DFT results

C, nanosheet, -2.4% biaxial strain in its plane | PBE | calculated band gap: 0.00 eV
Zr₃HfO₈ (space group Amm2, orthorhombic) | HSE06@PBE | calculated band gap: 6.18 eV
Ta₂O₅ (space group Pmmn, orthorhombic) | PBEsol0 | calculated band gap: 4.25 eV; vs experiment: Ta2O5 (phase not stated): band gap = 3.9 eV
ZnHgSTe (space group P3m1, trigonal) | HSE06 | calculated band gap: 0.00 eV
MoAg (space group R-3m) | LDA | calculated band gap: 0.00 eV
Mg₂La (space group Fd-3m, cubic), on the lattice of LaAl2 | PBEsol | calculated band gap: 0.00 eV; vs experiment: unstrained Mg2La (C15, Fd-3m): band gap = 0 eV (a metal, no gap)
Pt₂RuTiSi₈ (space group P2/m, monoclinic), at 4 GPa | LDA | calculated band gap: 0.00 eV
LaCu2In (space group Fm-3m), -4.5% uniaxial strain along [111] | PBEsol | calculated band gap: 0.00 eV
ZnSiN₂ (space group R3m, rhombohedral) | r²SCAN+rVV10 | calculated band gap: 1.13 eV
Ti₂HfPb₃O₉ (space group Cmmm, orthorhombic), at 12 GPa | PBEsol0 | calculated band gap: 3.90 eV
Ag2GaAlS4 (space group C2) | PBE | calculated band gap: 1.33 eV
TiP (space group P63/mmc), on the lattice of TiAs | PBEsol | calculated band gap: 0.00 eV